Within r²SCAN, an O atom (bonded to 2 In, 1 Ga and 1 Zn; 2.66 Å from the defect) at an O vacancy holding two H (charge 0; as two H on metals; the missing O was bonded to 2 Ga and 1 Zn; nearest metals Zn at 1.8 Å, Ga at 2.0 Å, Ga at 2.2 Å, In at 3.6 Å and Zn at 3.7 Å) in a-InGaZnO<sub>4</sub> (cooling rate 270 K/ps) (remark: such values missed their lab check; a learned potential made the glass; includes a lasting rearrangement of the glass; the sign means little, as η is near 1) is found to have a quadrupole coupling C_Q of ¹⁷O of -2.21 MHz and a field-gradient asymmetry η of 0.98.